DFT results

Task: estimate the PBEsol ΔSCF on r2SCAN geometries result for W(Ti) in rutile titanium(IV) oxide (P42/mnm) (charge +2, atom: O with 1 W at 1.91 Å and 2 Ti at 2.05 to 2.06 Å, 1.9 Å from the defect) (remark: such values missed their lab check).
Answer: core-level O 1s binding-energy shift (relative to the perfect crystal) 0.43 eV

Q: What does scalar-relativistic r2SCAN give for an isolated Zn⁰–Zn⁰ atom pair (ΔE = E_pair − ΣE_atom, lowest electronic state identified) (remark: not checked against measurements)?
A: The interaction energy (0.6 Å apart) is 773.1 eV, the interaction energy (0.7 Å apart) is 454.7 eV, the interaction energy (0.8 Å apart) is 271.1 eV, the interaction energy (0.9 Å apart) is 166.0 eV, the interaction energy (1 Å apart) is 101.5 eV and the interaction energy (1.1 Å apart) is 62.49 eV.

Task: estimate the LAK ΔSCF on r2SCAN geometries result for a Ta atom (bonded to 2 O at 2.01 to 2.05 Å and 5 N at 2.22 to 2.26 Å; in the electrode's outer plane) in a stack of amorphous HfO2 sandwiched between TaN(001) electrodes with 4.8 additional O atoms/nm² (remark: atoms' shifts narrowly missed their lab check; one small model of the interface; the stack has a lower, rebuilt form).
Answer: difference of the Ta 4f binding energy from that of gaseous TaF5 (the solid's counted from the Fermi level, and the gas's from the vacuum level) -10.48 eV and core-level Ta 4f binding-energy shift (relative to the mean line inside the electrode) 1.30 eV

Task: estimate the HSE06 + transition-state theory with a kT/h prefactor result for a Si dangling bond back-bonded to three C atoms near the interface of SiO2 on the polar faces of 4H-SiC (model 2) (0.7 Å into the 4H-SiC from interface 1, the Si face, (0001), of 4H-SiC against SiO2, total charge 0, reaction: Si• + H2 → Si-H + H) (remark: one path at one site in one model; this method missed its lab check).
Answer: log10 of the zero-point-corrected forward rate per second (at 125 °C) 7.1 and log10 of the zero-point-corrected forward rate per second (at 400 °C) 9.7

Q: What does transition-state theory on r2SCAN+rVV10 give for HfCl4 adsorbed on a full inhibitor layer of ethanethiol (bound by EtSH + OH* → C2H5S* + H2O; 3.3 per nm²) on a-HfO2 with a surface OH coverage of 6.7 per nm² (1.19 nm² supercell) (remark: not checked against measurements; one patch of a glass that a learned potential made; with estimated vibrations)?
A: The Arrhenius activation energy of molecular desorption (250 °C) is 1.41 eV, the log10 of the prefactor of molecular desorption in s⁻¹ (250 °C) is 18.2, the log10 of the rate constant of molecular desorption in s⁻¹ (150 °C) is 1.4, the log10 of the rate constant of molecular desorption in s⁻¹ (250 °C) is 4.6 and the log10 of the rate constant of molecular desorption in s⁻¹ (350 °C) is 6.8.

Task: estimate the optB88-vdW//rev-vdW-DF2 result for adsorbed SiCl2N(CH3)2 on Si-terminated CoSi2(111) (remark: the same calculation in rev-vdW-DF2 missed its lab check).
Answer: formation energy (against CH4(g), NH3(g), SiH4(g), HCl(g) and H2(g)) -1.94 eV

Q: What does r2SCAN+rVV10//rev-vdW-DF2 give for the reaction H2* + F* → HF* + H* on Mo/N-terminated β-Mo2N(001) (remark: not checked against measurements)?
A: The reaction energy (each species adsorbed separately) is 1.22 eV.

Task: estimate the a mean-field microkinetic model on optB88-vdW//rev-vdW-DF2 (worse than guessing on published processes) result for Ru thermal ALD (substrate: Ru(0001), first pulse: Ru(MeCp)2, second pulse: NH3) (doses: 10 Pa for 2 s then 100 Pa for 10 s, with 5 s purges) (remark: this model missed its lab check; the model has no sink for the precursor's carbon, so any that stays limits growth; no growth of Ru, with solid C favoured; that may be false, as this functional puts deposition too far uphill).
Answer: net Ru growth per cycle (100 °C) 0.00 atoms/nm², net Ru growth per cycle (200 °C) 0.00 atoms/nm² and net Ru growth per cycle (300 °C) 0.00 atoms/nm²

Q: What does HSE06 give for Cr on Si's site in 4H-SiC (P63mc) (4H polytype, charge +1, spin 1/2, on the hexagonal site of Si, about C1 symmetry, nucleus: C with 1 Cr at 1.89 Å and 3 Si at 1.91 Å, 1.89 Å from the atom with the most spin)?
A: The principal ¹³C hyperfine value (smallest in size) is -22.1 MHz, the principal ¹³C hyperfine value (middle in size) is -31.7 MHz, the principal ¹³C hyperfine value (largest in size) is -33.3 MHz and the core-polarization part of the isotropic ¹³C hyperfine coupling is 7.79 MHz.

Q: What does r2SCAN with HSE06 band edges + a hydrogenic model with r2SCAN's band mass give for Zr on Ga's site in wurtzite GaN (P63mc) (in the growth that favours it most, with chemical potentials relative to the elements of -2.61 eV for Zr and 0 eV for Ga) (remark: not checked against measurements)?
A: The formation energy with Fermi level at valence band top (charge 0) is 2.30 eV.

Q: What does scalar-relativistic r2SCAN give for a neutral Ne atom interacting with a neutral Ru atom in vacuum (lowest-energy state found, ratio of the interatomic potential to the unscreened nuclear repulsion) (remark: not checked against measurements)?
A: The screening function (1.1 Å apart) is 0.00775, the screening function (1.2 Å apart) is 0.00547, the screening function (1.3 Å apart) is 0.00385, the screening function (1.4 Å apart) is 0.00272, the screening function (1.5 Å apart) is 0.00190 and the screening function (1.6 Å apart) is 0.00135.

Q: What does transition-state theory on rev-vdW-DF2//r2SCAN+rVV10 give for the reaction C2H5O* + H2O → EtOH + OH* at a full inhibitor layer of ethanol (bound by EtOH + OH* → C2H5O* + H2O; 3.4 per nm²) on a-SiO2 with a surface OH coverage of 4.1 per nm² (at a gas pressure of 10 Pa, in a 1.45 nm² simulation cell) (remark: r2SCAN+rVV10 missed its lab check on layers' densities and losses; a lower path may exist; one patch of a glass that a learned potential made; the slab has a lower form)?
A: The log10 of the net rate per site in s⁻¹, ignoring competing reactions (150 °C) is -10.6, the log10 of the net rate per site in s⁻¹, ignoring competing reactions (250 °C) is -8.4, the log10 of the net rate per site in s⁻¹, ignoring competing reactions (350 °C) is -6.9 and the log10 of the net rate per site in s⁻¹, ignoring competing reactions (450 °C) is -5.8.

Q: What does r2SCAN give for an O vacancy (charge +1; the missing O was bonded to 3 In; nearest metals In at 2.0 Å, In at 2.2 Å, In at 2.3 Å, In at 3.1 Å and In at 3.6 Å) in amorphous In-Ga-Zn-O (In:Ga:Zn = 10:1:1) (remark: not checked against measurements; a learned potential made the glass; it may ionize in a larger cell; this form is never the stable one in HSE06)?
A: The standard deviation of the whole ESR pattern from In, Ga and H hyperfine splittings is 254.5 mT, the standard deviation of the whole ESR pattern from In, Ga and H hyperfine splittings (without the nucleus that adds most) is 57.5 mT and the participation ratio of the spin (as a share of a cell of about 180 atoms) is 0.072.

Q: What does HSE06 give for Hf replacing Ga, plus added H, near the interface of an amorphous Al2O3 layer on amorphous InGaZnO4 (3.8 Å into the a-InGaZnO4 from interface 1) (remark: one site in one model)?
A: The net spin moment (charge state +2) is 0.00 μB.

Task: estimate the r2SCAN+rVV10 result for the band of the N-H stretch of weakly hydrogen-bonded NH bonded to two Si (one mode per cell) at the reacting site after the step N-MoF5* + N2H4 → N-MoF4(NHNH2)* + HF (earlier: MoF6 binds at N-H and loses F as HF; one surface proton had also moved) on (0001) face of beta-Si3N4 carrying 6.0 NH2 sites and 6.0 NH sites per nm² (cell area 1.5 nm²) (remark: not checked against measurements; the product may have lower forms).
Answer: infrared intensity (per cell, field normal to the surface) 12 km/mol

Q: What does PBEsol give for Al/F co-substituted rutile TiO2 (1 Ti-site Al and 1 O-site F per 8 f.u.) (most stable structure found, P1 symmetry, monodomain (110) film epitaxially constrained to MoO2, axes referred to ideal rutile with a ≤ b, evaluated at fixed strain and 0 K) (remark: the same calculation in r2SCAN+rVV10 missed its lab check; the cell is polar, so this may be a frozen ferroelectric's response; undoped rutile TiO2 comes out much too soft)?
A: The mean static permittivity is 58.7, the static permittivity normal to the film is 54.9, the static permittivity along a is 45.8, the static permittivity along b is 51.0 and the static permittivity along c is 79.3.